Computed values

iridium [Fm-3m], interstitial Cl atom (Cl_i) | RPBE (remark: not checked against measurements; may not be converged with the cell's size) | formation energy relative to the most stable Cl site: 3.61 eV
otherwise H-passivated 4H-SiC(000-1) surface with bilayer-high steps, reaction GeH4(g) → GeH3* + H* (dissociative adsorption; GeH3 goes to the C atom and H to the Si atom) at an atom of a step's edge and a top atom bonded to it (bare Si and bare C), cell cross-section 2.62 nm² parallel to the surface | r2SCAN+rVV10 (remark: this method missed its lab check on barriers) | forward reaction barrier from the adsorbed state: 0.35 eV | ETS relative to separated reactants: -0.03 eV | reverse reaction barrier: 2.86 eV | overall energy barrier (largest rise from any state to a later one): 0.35 eV